DFT results

- Hf$_2$Ta$_2$Al$_3$ in P6/mmm: r2SCAN meta-GGA (remark: +2.45 eV and +2.24 eV on other faces) E$_{ads}$(H) − E$_{ads}$(S) (r2SCAN) 1.66 eV